| compound | symmetry | case | functional | remark | result |
|---|---|---|---|---|---|
| dissociative ionization of gaseous CF3NO to CF3⁺ + NO + 2e⁻ by electron impact | - | parent molecule: trifluoronitrosomethane | r2SCAN-D4//ωB97X-D3(BJ) | - | thermochemical onset at 0 K 10.60 eV |
| B2 NiAl | Pm-3m | Ir on Ni's site | PBEsol | not checked against measurements | elastic dipole P, with Pij = P δij (positive for expansion of the host) 4.7 eV |
| interstitial O in a stack of monoclinic HfO2(010) between TiN(001) electrodes with 7.5 extra O per nm² | - | in the electrode's outer plane at interface 2, 9.4×10¹³ per cm² | r²SCAN | one site in one model; the defect moves or rebonds away from this site; includes a wider rearrangement of the stack; not checked against measurements | ΔEf at the gate-electrode Fermi level, O2 molecules as reference -2.31 eV |
| Ge–Sn hydrolysis (cluster: GeH3-SnH3, model for: GeSn, reagent and solvent: water) | - | 3 further explicit waters, in pure water, direct path with no adduct | ωB97M-V/SMD//B3LYP-D4 | this method missed its lab check; the change with temperature is unreliable | maximum Gibbs energy rise from the reactants or any minimum to a later transition state at 80 °C 147.8 kJ/mol; decadic logarithm of the Eyring–Polanyi rate per bond in s⁻¹ at 80 °C in neat water -9.0; maximum Gibbs energy rise from the reactants or any minimum to a later transition state at 160 °C 158.3 kJ/mol; decadic logarithm of the Eyring–Polanyi rate per bond in s⁻¹ at 160 °C in neat water -6.1 |
| reactant complex of the gas-phase reaction HfCpCl3 + SiF(OH)(OSiH3)2 → Hf(OSiF(OSiH3)2)Cl3 + CpH | - | singlet; second reactant: a molecular model of a silanol beside a fluoride; surface modeled: silica | r2SCAN-D4//ωB97X-D3(BJ) | not checked against measurements | enthalpy relative to the separated reactants at 298 K -49.7 kJ/mol |
| O vacancy near the amorphous SiO2/amorphous InGaZnO4 interface | - | 0.8 Å into the amorphous InGaZnO4 from interface 1, at a site bonded to 1 Ga + 1 In + 1 Si | HSE06 | one site in one model; one charge is only metastable; a lower structure may be missing; this method missed its lab check | thermodynamic transition level ε(+2/+1) relative to the valence band maximum of amorphous InGaZnO4 3.78 eV; energy from the +2/+1 transition level up to the amorphous InGaZnO4 CBM -1.15 eV; thermodynamic transition level ε(+2/+1) relative to the valence band maximum of amorphous SiO2 4.15 eV; energy from the +2/+1 transition level up to the amorphous SiO2 CBM 3.32 eV |
| added Mg atom in a-In2O3 | - | charge +2, Fermi level at mid-gap, mean over cells' lowest sites | r2SCAN+rVV10 on r2SCAN geometries | not checked against measurements; a learned potential made the glass | insertion energy relative to bulk Mg -5.42 eV; E_sol (ref. free Mg atom) -7.24 eV |
| fcc Rh(100) with 4.3 O atoms per nm², deposited at random and annealed | - | mean of 2 samples, 116 Å² surface cell | r²SCAN | the samples are probably one ordered structure | mean Rh-O nearest-neighbour distance for bonds between added atoms and the substrate 2.04 angstrom |
| am-Ga2O3 | - | Ga atom (neighbours O at 1.83, 1.86 and 1.91 Å; nearest metal Ga at 3.06 Å; 1.82 Å from the defect) with the most spin in its sphere at an O vacancy (charge +1; the missing O was bonded to 3 Ga; nearest metals Ga at 1.8 Å, Ga at 2.1 Å, Ga at 3.0 Å, Ga at 3.2 Å and Ga at 3.3 Å) | r²SCAN | not checked against measurements; a learned potential made the glass; this method's Ga and In couplings were 30 to 70% too small in two measured radicals; the isotropic part lacks core polarization; this form is never the stable one in HSE06 | Fermi contact term of the ⁶⁹Ga nucleus 3384 MHz; ⁶⁹Ga hyperfine tensor principal component with the smallest absolute value 3300 MHz; intermediate-magnitude principal value of the ⁶⁹Ga hyperfine tensor 3302 MHz; ⁶⁹Ga hyperfine tensor eigenvalue of greatest magnitude 3551 MHz |
| bare (010) surface of NiSi (space group Pnma, b < a and b < c) | - | C atom (bonded to 3 H and C) of intact adsorbed EtCOOH, coverage 0.89 per nm² | r2SCAN on r2SCAN+rVV10 geometries | the thin slab distorts; the surface is metastable, as it has a lower form; at best metastable, as a reacted form is lower; a bond of the surface opens | C Bader charge (ground state) 0.00 e; atoms-in-molecules (AIM) charge on C with the core vacancy present and its charge counted -1.11 e; gain in QTAIM electron population of the adsorbate due to the core hole (exaggerates the charge transfer) 0.34 |
| a-Si3N4 with 4.3 NH2/nm² and 4.3 NH/nm² | - | reaction [C2H2N3]* + Ru(tmm)(CO)3 → [C2H2N3]Ru(tmm)(CO)2* + CO (Ru(tmm)(CO)3 = tricarbonyl(trimethylenemethane)ruthenium) at a full inhibitor layer of 1,2,4-triazole (bound by triazole + NH2* → C2H2N3* + NH3; 3.4 per nm²), less one molecule per cell,, 1.16 nm² cell, gas at 10 Pa | transition-state theory on r2SCAN+rVV10 | not checked against measurements; from a constrained structure, not a true saddle; its edge-sharing tetrahedra may be unusually reactive; one patch of a glass that a learned potential made; the separated products may be too high; the slab has a lower form; with estimated vibrations | log10 of the site-normalised net rate (s⁻¹) at 150 °C, parallel reactions not considered -4.1; log10 of the site-normalised net rate (s⁻¹) at 250 °C, parallel reactions not considered -3.3; log10 of the site-normalised net rate (s⁻¹) at 350 °C, parallel reactions not considered -2.8 |
| product complex of the gas-phase reaction Si(OCH3)3(CH2CH2CH3) + B(OH)(OSiH3)2 → Si(OCH3)2(CH2CH2CH3)(OB(OSiH3)2) + CH3OH | - | singlet; second reactant: a molecular model of boron's hydroxyl; surface modeled: silica | ωB97X-D3(BJ) | - | H-O bond distance (bond that forms during the reaction) 0.97 angstrom; MBO(H–O) for the bond formed during the reaction 0.94 |
| a-In–Ga–Zn–O with cation ratio In:Ga:Zn = 3:1:1 | - | O atom (neighbours Zn at 1.94 Å (which has 4 O), In at 2.01 Å (5 O), In at 2.10 Å (6 O), Zn at 2.19 Å (4 O); 2.2 Å from the defect) at an O vacancy (charge +2; the missing O was bonded to 2 In, 1 Ga and 1 Zn; nearest metals Zn at 2.1 Å, In at 2.4 Å, Ga at 2.5 Å, In at 2.7 Å and Zn at 3.3 Å) | LAK with a full core hole on r2SCAN geometries | such values missed their lab check; a learned potential made the glass; includes a lasting rearrangement of the glass | ΔE_onset (O K-edge XAS, relative to the same atom without the defect) 0.14 eV; E_centroid(with defect) − E_centroid(without defect) for the same atom's O K-edge absorption -0.08 eV |
| solid Hf(C7H15N2O)4 (C7H15N2O has SMILES CCN(C)C([O-])=NC(C)C) | - | molecular crystal, space group P21/c, 4 formula units per primitive cell | rev-vdW-DF2 | - | mean bond length ⟨d(Hf–O)⟩ 2.198 angstrom; mean bond length ⟨d(Hf–N)⟩ 2.277 angstrom; shortest intermolecular d(N···H) 2.51 angstrom; intermolecular d_min(H···H) 2.11 angstrom; shortest intermolecular d(C···H) 2.74 angstrom |
| CHC adsorbed on the Mo (111) facet | - | - | rev-vdW-DF2 | - | q_Bader(ads) -1.57 e; ΔΦ (after minus before adsorption) at one adsorbate per 1.2 nm² -0.02 eV; top harmonic vibrational frequency of the adsorbed species 2543 cm^-1 |
| aqueous half-reaction [Sn(OH)2(H2O)4]²⁺ + 2 e⁻ ⇌ [Sn(OH)2(H2O)] + 3 H2O | - | - | r2SCAN-D4/SMD//B3LYP-D4 with 12 explicit outer waters | the method's mean absolute error on like measurements is 0.30 V | standard reduction potential on the SHE scale -0.06 V |
| gas-phase reaction SiH3F → SiH2 + HF | - | - | ωB97M(2)//PBE0-D3(BJ) | - | ΔH_rxn at 298 K 350.3 kJ/mol |
| Cl-terminated Si(100)-(2×1), one Cl per dimer atom | - | etch step (*Si)2SiCl2 → the surface without it + SiCl2(g) (SiCl2 leaving; once the site has reacted with 1 HCl), 1.18 nm² cell | transition-state theory on rev-vdW-DF2//r2SCAN+rVV10 | r2SCAN+rVV10 missed its lab check on barriers; includes the strain of a crowded layer; the products lie above the transition state | log10 k for crossing the barrier at 25 °C (k in s⁻¹) -20.0; log10 k for crossing the barrier at 250 °C (k in s⁻¹) -5.6; log10 k for crossing the barrier at 600 °C (k in s⁻¹) 2.2 |
| electron-induced cleavage of a free SiCl2(PH3) molecule into neutral SiCl2, the PH3⁺ fragment ion and 2 outgoing electrons | - | - | B2GP-PLYP-D3(BJ)//ωB97X-D3(BJ) | not checked against measurements | thermochemical onset at 0 K 10.06 eV |
| Cu2O | Pn-3m | Mn on Cu's site, with the pure elements as reservoirs | rev-vdW-DF2 with HSE06 band edges | not checked against measurements | defect formation enthalpy with the Fermi energy at midgap -0.32 eV; favored charge state for the Fermi level at the gap center 1 e |
| wurtzite-type Al0.75Sc0.25N containing O at 6.25% of anion sites and charge-balancing cation vacancies at 2.08% of cation sites | - | (0001) film at +1% biaxial strain, one quasi-random Al35Sc12N45O3 cell | r2SCAN+rVV10 | - | mean Z* of Al normal to the c axis 2.61 e; mean Born dynamical charge of Al along [0001] or [001] (c axis) 2.73 e; mean Z* of Sc normal to the c axis 2.99 e; mean Born dynamical charge of Sc along [0001] or [001] (c axis) 3.29 e; mean Z* of N normal to the c axis -2.69 e; mean Born dynamical charge of N along [0001] or [001] (c axis) -2.81 e |
| fragmentation of gaseous PbOCl2⁺ to PbCl2⁺ and a neutral O atom | - | - | ωB97M-V//ωB97X-D3(BJ) | not checked against measurements | dissociation energy (T = 0 K) 0.98 eV |
| a-In–Ga–Zn–O with cation ratio In:Ga:Zn = 2:1:1 | - | In atom (neighbours O at 2.13, 2.15, 2.16, 2.17, 2.21 and 2.56 Å; nearest metal Ga at 3.03 Å; 4.56 Å from the defect) at an O vacancy (charge +1; the missing O was bonded to 1 In, 1 Ga and 1 Zn; nearest metals Ga at 1.6 Å, In at 2.3 Å, Zn at 2.6 Å, Ga at 3.4 Å and Zn at 3.5 Å) | r²SCAN | not checked against measurements; a learned potential made the glass; this method's Ga and In couplings were 30 to 70% too small in two measured radicals; the isotropic part lacks core polarization; this form is never the stable one in HSE06 | A_iso(¹¹⁵In) 48.3 MHz; principal hyperfine parameter Aii of ¹¹⁵In (smallest in magnitude) 46.8 MHz; A_mid(¹¹⁵In) (hyperfine principal value of intermediate magnitude) 47.2 MHz; principal hyperfine parameter Aii of ¹¹⁵In (largest in magnitude) 50.9 MHz |
| Os | P6_3/mmc | free-standing [0001] nanowire (d = 0.64 nm), 10 atoms per repeat | r²SCAN | not checked against measurements; magnetic here, unlike the bulk, perhaps spuriously | formation energy per atom relative to the parent bulk crystal at 0 K 2.249 eV atom⁻¹; excess energy per unit nominal surface area at 0 K 4.13 J/m^2 |
| F_O defect in a-In-Ga-Zn-O with a cation ratio of In:Ga:Zn = 1:4:1 | - | at an O site originally bonded to Ga at 1.87 Å, Ga at 2.10 Å, In at 2.18 Å | DD-PBE0 | a learned potential made the glass; not checked against measurements; one site in one model | charge-state transition level (−/+) under the CBM -0.48 eV |
| a-In–Ga–Zn–O with cation ratio In:Ga:Zn = 1:1:2 | - | O atom (neighbours Ga at 1.88 Å (which has 4 O), Zn at 2.00 Å (4 O), In at 2.10 Å (4 O), Zn at 2.21 Å (5 O); 3.78 Å from the defect) at an O vacancy (charge +1; the missing O was bonded to 2 In and 2 Zn; nearest metals In at 2.0 Å, Zn at 2.0 Å, In at 2.5 Å, Zn at 2.6 Å and Zn at 3.5 Å) | LAK on r2SCAN geometries | a learned potential made the glass; this form is never the stable one in HSE06 | spin-up minus spin-down s-electron count in the atomic PAW sphere 0.003 electrons; p spin population ρp inside the atom's PAW sphere 0.041 electrons |
| disordered RuO2 layer on Ru(0001), with 3.8 OH per nm² (a model of ruthenium's native oxide) | - | reaction O-H* + Ru(tmm)(CO)3 → O-Ru(CO)3(tmm·H)* (Ru(tmm)(CO)3 = tricarbonyl(trimethylenemethane)ruthenium), 1.57 nm² cell | r2SCAN+rVV10 | this method missed its lab check on barriers; a lower path may exist; one patch of a glass that a learned potential made | TS energy relative to separated reactants -0.09 eV |
| gaseous AlCl2(OEt)⁺ | - | doublet, cation of: dichloro(ethoxo)aluminium | ωB97X-D3(BJ) | - | centre-to-ligand Al–Cl distance 2.027 angstrom; internuclear separation R(Al–O) 1.831 angstrom; angle Cl-Al-Cl 140 °; angle Cl-Al-O 110 ° |
| neutral Fe atom interacting with a neutral Ba atom in vacuum | - | lowest electronic state found, relative to the separate atoms | scalar-relativistic LDA | not checked against measurements | pair potential V(r) at r = 0.3 Å 8845.7 eV; pair potential V(r) at r = 0.35 Å 5947.5 eV; pair potential V(r) at r = 0.4 Å 4165.7 eV; pair potential V(r) at r = 0.45 Å 2961.1 eV; pair potential V(r) at r = 0.5 Å 2108.7 eV; pair potential V(r) at r = 0.6 Å 1134.7 eV |
| Al | Fm-3m | Mo_Al-O_i pair, 108-site supercell, 3.44 Å apart, sharing 2 host neighbours, O beside 4 Al | r²SCAN | - | closest O-Al contact 1.84 angstrom |
| Co (single atom) / free-standing pristine 1L 1H-TaS2 | - | at the transition state for passing through | rev-vdW-DF2 | - | E_def(sheet) 3.01 eV |
| gaseous AlBrI⁺ | - | singlet, cation of: bromoiodoaluminium | ωB97X-D3(BJ) | - | internuclear separation R(Al–Br) 2.145 angstrom; internuclear separation R(Al–I) 2.333 angstrom; angle Br-Al-I 180 ° |